Calculated properties

We ran BLYP on Co1 Mg2 Sn1 (P6_3/mmc) (+2% uniaxial strain along [11-20], other dimensions held) and found that its D(E) averaged from about 0.2 eV below to about 0.2 eV above EF is 0.595 states/eV per atom.